First-principles data

With r²SCAN+SOC, we obtain for the (11-20) face of LaPt2PdSi2 (P-3m1, #164) (thickness t = 10.5 Å) a calculated band gap of 0.0 eV.

Calculations on the (110) face of MgSc3Ru2 (P4/mmm, #123) (thickness t = 6.8 Å) with HSE06 yield a work function of 3.8 eV.

With r²SCAN+D3(BJ)-ATM, we obtain for the (110) surface of HfTi4C2N3 (I4mm) (8.6 Å film) a work function of 3.0 eV.

With BLYP, we obtain for LaAgZn2 (Pnma, #62) (remark: doubtful: it includes the strain energy of another functional's geometry) a formation energy of -0.3 eV per atom.

With r²SCAN, we obtain for Hf replacing Zr (Hf(Zr)) (site 1 of 2) in MgZr6Sn (P-6m2, #187) (substituted fraction x = 1/18) a substitution energy of 0.2 eV.

With rVV10, we obtain for a sheet of MoSn4S10 (C2/m) (2 layers) a density of states within about 0.2 eV of the Fermi level of 0.279 states/eV per atom, a spin polarisation near the Fermi level of 5.94 % and a largest spin moment on one atom of 0.457 μB.

Calculations on a neutral native N interstitial (N(i)) in Ca6FeN5 (P63/mcm, #193) (24 atoms per supercell) with PBEsol yield a density of states within about 0.4 eV of the Fermi level of 0.300 states/eV per atom, a spin polarisation near the Fermi level of -15.12 %, a net spin moment of the cell of 4.049 μB and a largest spin moment on one atom of 1.629 μB.

Calculations on the (100) surface of Ta3Pd (Cmmm) (5.2 Å film) with PBEsol yield a surface energy of 2.8 J/m².